Relaxed structures from a DFT study of S on C's site at the C core of the 30° Shockley partial in SiC (F-43m)

They can include metastable forms and reference structures, such as a clean host or a free molecule. Learned potentials proposed many of the starting structures, and made any amorphous part.

The defect in the dipole's cell (C287SSi288), relaxed in r2SCAN:
576
Lattice="16.4965 -15.1155 0.7512 15.6266 15.1155 -0.6638 0 0 12.3218" pbc="T T T"
C 9.609 7.227 -0.265
Si 20.342 5.341 -0.167
C 20.323 7.222 -0.173
Si 11.409 7.85 -0.182
Si 22.092 7.852 -0.23
C 11.422 9.746 -0.163
Si 13.292 2.824 -0.084
Si 18.622 2.827 -0.076
C 13.232 4.709 -0.135
C 18.576 4.711 -0.122
Si 15.012 5.334 -0.117
C 14.989 7.221 -0.128
Si 16.767 7.842 -0.127
C 16.768 9.73 -0.104
Si 18.541 10.345 -0.127
Si 13.217 10.366 -0.105
C 18.555 12.233 -0.079
Si 11.676 0.298 0.048
Si 16.939 0.31 0.036
C 16.859 2.195 -0.049
C 13.265 12.26 -0.037
Si 15.06 12.893 -0.02
C 9.972 -0.361 0.122
C 15.177 -0.321 0.056
C 13.501 -2.836 0.168
Si 9.996 -2.255 0.226
Si 20.632 -2.19 0.182
C 22.517 -5.334 0.322
C 8.278 -3.007 0.345
C 24.32 -2.763 0.337
C 6.464 -5.396 0.448
Si 8.257 -4.83 0.358
Si 24.314 -4.685 0.392
Si 4.687 -2.285 0.514
C 4.701 -0.381 0.602
Si 26.146 -2.177 0.655
Si 3.018 0.3 0.722
Si 4.89 2.91 0.736
C 31.678 -0.323 0.84
Si 29.92 0.316 0.894
C 3.181 2.2 0.886
C 26.301 -0.287 0.955
C 5.082 4.73 1.04
Si 26.519 2.893 1.136
C 7.381 -0.53 1.229
C 26.543 4.765 1.167
Si 6.908 5.329 1.191
Si 8.709 7.876 1.246
C 8.824 2.148 1.331
C 24.75 2.346 1.257
C 10.542 4.708 1.335
Si 22.995 5.384 1.286
C 22.984 7.253 1.293
Si 10.613 2.821 1.393
Si 21.272 2.843 1.402
C 15.91 4.71 1.431
C 21.237 4.726 1.365
Si 12.33 5.34 1.388
Si 17.682 5.336 1.419
C 12.311 7.228 1.372
C 17.661 7.221 1.408
Si 19.434 7.843 1.378
Si 14.097 7.851 1.41
C 14.107 9.742 1.434
C 19.43 9.727 1.396
Si 15.89 10.364 1.447
C 23.087 -0.311 1.493
C 14.191 2.195 1.48
C 19.518 2.203 1.468
Si 15.96 2.826 1.479
C 15.93 12.258 1.507
Si 17.711 12.883 1.491
C 12.527 -0.326 1.624
C 17.846 -0.319 1.588
Si 9.01 0.263 1.584
Si 14.284 0.311 1.589
Si 19.601 0.319 1.554
Si 24.725 0.527 1.593
C 14.394 -12.904 1.69
Si 16.17 -12.269 1.666
C 16.223 -10.382 1.726
Si 18.003 -9.747 1.734
Si 16.217 -4.717 1.74
C 16.172 -2.834 1.691
Si 12.612 -2.209 1.709
Si 17.941 -2.202 1.687
Si 12.686 -9.736 1.777
C 12.688 -7.856 1.795
C 18.026 -7.863 1.763
Si 14.461 -7.229 1.764
Si 19.811 -7.23 1.801
C 14.444 -5.347 1.753
C 19.808 -5.345 1.784
Si 10.889 -4.736 1.815
Si 21.595 -4.712 1.832
C 10.854 -2.852 1.781
C 21.555 -2.825 1.767
Si 7.379 -2.346 1.829
Si 23.332 -2.16 1.788
C 23.414 -7.889 1.925
Si 9.136 -7.252 1.894
C 9.125 -5.382 1.905
C 25.219 -5.332 1.969
Si 5.575 -4.779 2.003
C 5.587 -2.892 2.025
Si 5.756 -0.016 2.047
Si 27.025 -4.727 2.117
C 27.064 -2.834 2.19
Si 28.879 -2.219 2.263
C 2.185 -0.326 2.269
Si 0.43 0.314 2.322
C 29.027 -0.323 2.414
Si 27.291 0.322 2.504
S 6.027 2.152 2.498
C 27.374 2.224 2.645
Si 25.659 5.384 2.73
Si 23.889 2.946 2.825
C 7.846 4.696 2.787
C 23.877 4.798 2.814
C 9.618 7.242 2.818
Si 22.095 7.861 2.849
C 22.164 2.223 2.943
Si 8.178 2.863 2.878
C 13.232 4.709 2.948
Si 9.656 5.348 2.855
Si 20.345 5.345 2.914
C 20.326 7.228 2.907
Si 11.417 7.861 2.9
C 11.423 9.755 2.918
Si 22.222 0.329 3.044
C 11.507 2.187 2.986
C 16.862 2.197 3.03
Si 13.292 2.821 3.003
Si 18.623 2.828 3.003
C 18.578 4.714 2.958
Si 15.014 5.334 2.965
C 14.993 7.223 2.952
Si 16.771 7.846 2.954
C 16.776 9.737 2.976
Si 13.217 10.37 2.977
Si 18.554 10.354 2.955
C 13.258 12.264 3.047
C 18.592 12.25 3.004
C 15.193 -0.321 3.134
C 20.486 -0.312 3.122
Si 11.604 0.304 3.143
Si 16.949 0.311 3.115
Si 15.051 12.894 3.063
C 17.052 -12.905 3.197
Si 13.521 -12.265 3.25
Si 18.833 -12.263 3.208
C 13.511 -2.84 3.248
Si 15.275 -2.206 3.22
C 9.793 -0.34 3.223
C 13.563 -10.376 3.3
C 18.898 -10.382 3.278
Si 20.687 -9.751 3.334
Si 15.34 -9.747 3.277
C 15.351 -7.86 3.3
Si 11.802 -7.235 3.348
Si 17.132 -7.231 3.3
C 11.785 -5.357 3.34
C 17.118 -5.346 3.288
Si 13.554 -4.723 3.294
Si 18.9 -4.719 3.306
C 18.853 -2.832 3.252
Si 9.952 -2.222 3.315
Si 20.629 -2.196 3.268
C 10.031 -7.867 3.408
C 20.718 -7.865 3.355
Si 22.517 -7.241 3.436
C 22.52 -5.333 3.402
C 8.183 -2.822 3.447
C 24.329 -2.752 3.413
C 6.456 -5.376 3.53
Si 8.222 -4.745 3.45
Si 24.318 -4.679 3.472
Si 4.752 -2.279 3.63
Si 26.176 -2.189 3.733
C 4.938 -0.373 3.705
Si 3.13 0.295 3.802
C 31.651 -0.323 3.926
C 26.418 -0.319 4.048
Si 29.899 0.316 3.985
Si 24.772 0.525 3.957
C 3.236 2.201 3.996
C 5.097 4.744 4.143
Si 26.533 2.901 4.22
C 26.549 4.77 4.248
C 24.779 2.34 4.342
Si 4.947 2.914 4.269
Si 6.919 5.338 4.289
Si 8.712 7.881 4.331
C 10.543 4.707 4.427
C 21.236 4.728 4.446
Si 22.993 5.388 4.372
C 22.983 7.256 4.373
C 8.827 2.143 4.485
C 19.515 2.204 4.549
Si 10.621 2.817 4.512
Si 21.268 2.845 4.486
C 15.913 4.711 4.512
Si 12.332 5.341 4.475
Si 17.683 5.337 4.5
C 12.312 7.229 4.452
C 17.661 7.221 4.49
Si 19.433 7.843 4.46
Si 14.098 7.852 4.49
C 14.108 9.742 4.513
C 19.429 9.726 4.481
Si 15.891 10.365 4.527
C 23.197 -0.274 4.599
Si 19.589 0.319 4.644
C 14.196 2.196 4.562
Si 15.963 2.827 4.56
C 15.932 12.258 4.582
Si 17.714 12.889 4.567
Si 16.166 -12.267 4.749
C 12.537 -0.328 4.675
C 17.838 -0.318 4.672
Si 14.29 0.311 4.652
C 14.388 -12.903 4.771
C 16.223 -10.38 4.808
Si 18.003 -9.743 4.822
C 18.027 -7.859 4.844
Si 14.462 -7.228 4.846
C 14.444 -5.346 4.836
Si 16.217 -4.717 4.821
C 10.857 -2.857 4.837
C 16.171 -2.834 4.774
C 21.573 -2.81 4.846
Si 12.614 -2.212 4.777
Si 17.939 -2.202 4.77
Si 8.952 0.258 4.836
Si 12.689 -9.733 4.858
C 12.69 -7.854 4.878
Si 19.813 -7.227 4.881
C 19.812 -5.34 4.863
Si 10.89 -4.738 4.882
Si 21.602 -4.703 4.913
Si 23.361 -2.142 4.876
C 23.417 -7.883 5.005
Si 9.136 -7.253 4.956
C 9.127 -5.384 4.953
C 25.219 -5.328 5.05
Si 5.575 -4.779 5.1
C 5.579 -2.907 5.148
Si 7.34 -2.301 5.096
Si 27.024 -4.727 5.202
C 27.059 -2.834 5.284
C 2.197 -0.325 5.315
Si 28.873 -2.212 5.352
Si 0.439 0.313 5.38
Si 5.725 0.285 5.365
C 29.003 -0.316 5.517
Si 27.245 0.335 5.604
C 5.965 2.181 5.628
C 7.348 -0.484 5.672
C 27.373 2.229 5.73
Si 25.654 5.387 5.809
Si 7.83 2.779 5.911
Si 23.893 2.904 5.893
C 7.817 4.68 5.863
C 23.88 4.777 5.889
Si 9.626 5.33 5.938
C 9.612 7.232 5.897
Si 22.093 7.855 5.931
C 22.16 2.224 6.017
C 13.237 4.712 6.03
C 18.577 4.712 6.04
Si 15.016 5.336 6.047
Si 20.343 5.343 5.995
C 14.992 7.224 6.034
C 20.324 7.224 5.988
Si 16.77 7.847 6.035
Si 11.411 7.853 5.98
C 11.424 9.748 5.998
Si 18.547 10.356 6.036
Si 22.257 0.342 6.106
C 11.531 2.187 6.073
C 16.86 2.196 6.113
Si 13.301 2.827 6.088
Si 18.623 2.828 6.086
C 16.773 9.735 6.057
Si 13.219 10.368 6.056
C 18.567 12.245 6.085
C 13.266 12.261 6.124
Si 15.061 12.894 6.142
C 15.178 -0.32 6.217
C 20.503 -0.306 6.186
Si 11.685 0.301 6.214
Si 16.94 0.31 6.197
C 17.046 -12.905 6.274
Si 13.52 -12.265 6.334
Si 18.824 -12.266 6.306
C 13.502 -2.836 6.329
C 18.856 -2.83 6.33
Si 15.269 -2.205 6.301
Si 20.632 -2.19 6.343
C 9.984 -0.36 6.286
C 13.563 -10.376 6.382
C 18.898 -10.378 6.358
Si 15.34 -9.746 6.359
Si 20.688 -9.736 6.438
C 15.352 -7.86 6.38
C 20.716 -7.854 6.44
Si 11.797 -7.231 6.428
Si 17.132 -7.231 6.382
C 11.777 -5.35 6.421
C 17.12 -5.345 6.369
Si 13.549 -4.72 6.375
Si 18.902 -4.716 6.386
Si 9.996 -2.253 6.392
C 10.023 -7.854 6.488
Si 22.519 -7.235 6.519
C 22.518 -5.331 6.483
Si 8.255 -4.817 6.524
C 8.275 -2.993 6.516
C 24.32 -2.761 6.498
C 6.465 -5.394 6.611
Si 24.315 -4.682 6.554
Si 4.702 -2.241 6.704
Si 26.146 -2.176 6.816
C 4.732 -0.338 6.806
Si 3.042 0.317 6.899
C 31.678 -0.323 7.001
C 26.301 -0.286 7.116
Si 29.92 0.316 7.055
C 3.23 2.211 7.072
Si 5.05 2.83 7.163
C 5.096 4.719 7.221
Si 26.518 2.893 7.296
C 26.542 4.765 7.327
C 7.37 -0.498 7.414
C 24.749 2.346 7.417
Si 6.905 5.33 7.365
Si 22.995 5.384 7.446
Si 8.709 7.876 7.409
C 8.795 2.148 7.498
C 10.534 4.703 7.501
C 21.238 4.727 7.526
C 12.309 7.226 7.533
C 22.985 7.253 7.453
Si 19.434 7.845 7.539
C 14.194 2.195 7.648
C 19.519 2.203 7.629
Si 10.58 2.816 7.564
Si 15.961 2.826 7.643
Si 21.273 2.843 7.563
C 15.912 4.711 7.594
Si 12.323 5.337 7.551
Si 17.682 5.337 7.581
C 17.662 7.222 7.57
Si 14.095 7.85 7.571
C 14.106 9.741 7.595
C 19.432 9.729 7.557
Si 15.89 10.365 7.608
C 17.846 -0.318 7.749
C 23.086 -0.31 7.654
Si 9.006 0.27 7.74
Si 19.601 0.319 7.715
C 15.93 12.257 7.668
Si 17.713 12.888 7.652
Si 16.167 -12.269 7.832
Si 17.941 -2.201 7.848
C 12.53 -0.327 7.789
Si 14.286 0.311 7.752
Si 24.725 0.527 7.754
C 14.392 -12.903 7.851
C 16.222 -10.381 7.888
Si 12.685 -9.736 7.937
Si 18.003 -9.745 7.903
C 18.026 -7.86 7.925
Si 14.46 -7.229 7.924
C 14.444 -5.347 7.913
C 19.807 -5.341 7.945
Si 16.217 -4.716 7.9
C 10.856 -2.854 7.943
C 16.173 -2.834 7.852
C 21.555 -2.823 7.927
Si 12.613 -2.21 7.871
Si 23.332 -2.159 7.95
C 12.688 -7.856 7.955
Si 19.81 -7.225 7.967
Si 10.889 -4.736 7.976
Si 21.595 -4.709 7.994
Si 7.36 -2.305 7.995
C 23.415 -7.883 8.086
Si 9.136 -7.251 8.054
C 9.126 -5.381 8.066
C 25.219 -5.33 8.131
Si 5.576 -4.77 8.164
C 5.589 -2.894 8.19
Si 27.024 -4.728 8.278
Si 5.798 0.272 8.264
C 27.064 -2.834 8.351
Si 28.878 -2.219 8.424
C 2.183 -0.329 8.428
Si 0.432 0.314 8.482
C 29.025 -0.323 8.574
Si 27.29 0.322 8.664
C 5.991 2.151 8.665
C 27.372 2.224 8.805
C 7.816 4.664 8.938
Si 25.659 5.383 8.89
Si 7.829 2.75 8.96
Si 23.889 2.945 8.986
C 23.877 4.798 8.975
Si 9.616 5.32 9.013
C 9.608 7.227 8.977
Si 22.095 7.86 9.009
C 11.49 2.182 9.143
C 22.164 2.223 9.104
C 13.226 4.705 9.109
C 18.579 4.713 9.119
Si 15.009 5.332 9.126
Si 20.345 5.345 9.074
C 14.99 7.222 9.113
C 20.326 7.227 9.068
Si 16.77 7.846 9.115
Si 11.407 7.852 9.06
C 11.419 9.749 9.078
C 16.776 9.737 9.137
Si 13.213 10.367 9.137
Si 18.555 10.359 9.114
Si 22.222 0.33 9.205
C 16.864 2.196 9.192
Si 13.278 2.818 9.164
Si 18.624 2.828 9.165
C 13.255 12.261 9.207
C 18.596 12.254 9.162
Si 15.049 12.893 9.221
C 15.195 -0.322 9.296
C 20.486 -0.311 9.283
Si 11.595 0.302 9.302
Si 16.95 0.311 9.276
C 17.049 -12.904 9.356
Si 13.517 -12.265 9.41
Si 18.839 -12.269 9.366
C 18.898 -10.38 9.439
Si 15.337 -9.745 9.437
C 17.117 -5.344 9.449
C 13.512 -2.841 9.409
C 18.852 -2.83 9.413
Si 15.275 -2.207 9.381
Si 20.629 -2.195 9.429
C 9.792 -0.343 9.382
C 13.56 -10.375 9.461
Si 20.695 -9.751 9.498
C 15.349 -7.859 9.46
C 20.716 -7.86 9.517
Si 11.802 -7.236 9.508
Si 17.13 -7.229 9.461
C 11.786 -5.358 9.501
Si 13.554 -4.723 9.455
Si 18.899 -4.716 9.467
Si 9.948 -2.221 9.474
C 10.032 -7.868 9.567
Si 22.516 -7.238 9.597
C 22.519 -5.33 9.563
Si 8.22 -4.742 9.607
Si 24.318 -4.679 9.633
C 8.18 -2.821 9.605
C 24.329 -2.751 9.575
C 6.457 -5.38 9.688
Si 4.761 -2.253 9.772
Si 26.176 -2.189 9.894
C 4.94 -0.355 9.858
Si 3.134 0.3 9.954
C 31.646 -0.325 10.084
Si 29.896 0.316 10.144
Si 24.772 0.525 10.118
C 3.246 2.196 10.136
C 26.418 -0.32 10.209
Si 5.058 2.819 10.176
C 5.098 4.712 10.285
Si 26.533 2.901 10.382
C 26.548 4.769 10.41
Si 6.902 5.325 10.43
C 24.779 2.34 10.504
Si 22.993 5.387 10.533
C 22.983 7.254 10.534
Si 8.707 7.874 10.489
C 8.752 2.124 10.598
Si 10.56 2.8 10.646
Si 21.269 2.844 10.647
C 10.522 4.691 10.581
C 21.236 4.727 10.607
Si 12.316 5.33 10.632
C 12.305 7.22 10.612
C 17.659 7.219 10.65
Si 14.093 7.847 10.65
Si 19.431 7.84 10.619
C 19.427 9.722 10.64
C 14.192 2.193 10.718
C 19.515 2.203 10.71
Si 15.96 2.824 10.719
C 15.91 4.708 10.672
Si 17.681 5.335 10.659
C 14.104 9.738 10.673
Si 15.888 10.362 10.686
C 15.928 12.256 10.741
Si 17.71 12.885 10.718
C 12.533 -0.33 10.834
C 17.838 -0.319 10.834
C 23.197 -0.274 10.76
Si 14.287 0.309 10.812
Si 19.589 0.319 10.805
C 14.382 -12.903 10.93
Si 16.158 -12.267 10.902
C 16.171 -2.834 10.935
Si 12.613 -2.213 10.937
Si 17.939 -2.201 10.931
C 16.218 -10.379 10.966
Si 12.688 -9.733 11.019
Si 18 -9.741 10.975
C 12.689 -7.854 11.039
C 18.025 -7.857 11.003
Si 14.461 -7.228 11.007
Si 19.81 -7.223 11.038
C 14.444 -5.347 10.997
C 19.811 -5.337 11.023
Si 10.89 -4.74 11.042
Si 16.217 -4.717 10.983
C 10.857 -2.859 10.996
C 21.572 -2.81 11.007
Si 23.361 -2.142 11.037
Si 8.933 0.26 10.986
Si 9.137 -7.255 11.115
C 9.127 -5.388 11.109
Si 21.601 -4.702 11.074
C 23.414 -7.887 11.164
C 25.217 -5.332 11.211
Si 7.337 -2.313 11.248
Si 5.573 -4.786 11.252
C 5.576 -2.917 11.294
Si 27.022 -4.73 11.362
C 27.059 -2.836 11.445
Si 28.872 -2.213 11.512
C 2.186 -0.329 11.468
Si 0.431 0.312 11.534
Si 5.716 0.275 11.495
C 29.002 -0.317 11.678
C 5.945 2.17 11.735
C 7.335 -0.503 11.833
Si 27.245 0.334 11.765
C 27.373 2.229 11.892
Si 7.811 2.774 12.047
C 7.81 4.673 12.019
Si 25.654 5.386 11.971
Si 23.894 2.904 12.055
C 23.88 4.777 12.05
Si 9.619 5.324 12.093
C 11.518 2.183 12.214
C 22.161 2.224 12.179
C 20.503 -0.306 12.347
Si 22.257 0.341 12.267
C 17.037 -12.906 12.423
Si 18.813 -12.267 12.412
Si 13.519 -12.266 12.495
C 13.563 -10.376 12.543
C 18.893 -10.38 12.508
Si 15.339 -9.746 12.518
Si 20.684 -9.74 12.549
C 15.352 -7.86 12.542
Si 17.132 -7.231 12.542
C 17.12 -5.345 12.53
Si 13.548 -4.72 12.536
Si 18.902 -4.716 12.547
C 18.856 -2.83 12.492
Si 15.268 -2.205 12.462
C 10.023 -7.855 12.649
C 20.714 -7.857 12.591
Si 11.797 -7.232 12.589
C 11.776 -5.351 12.582
Si 22.518 -7.24 12.675
